vanadium germanide (VGe3) (space group Pm-3n, #223), uniaxially strained by -1.5% along [111] by PBEsol => density of states within about 0.2 eV of the Fermi level 0.557 states/eV per atom, largest spin moment on one atom 1.302 μB, energy relative to the unstrained cell -0.243 meV/atom, uniaxial stress, positive in tension 0.091 GPa
SrCaDySbO6 (space group F-43m) by PBE => density of states within about 0.2 eV of the Fermi level 0.658 states/eV per atom, spin polarisation near the Fermi level -100 %, largest spin moment on one atom 4.819 μB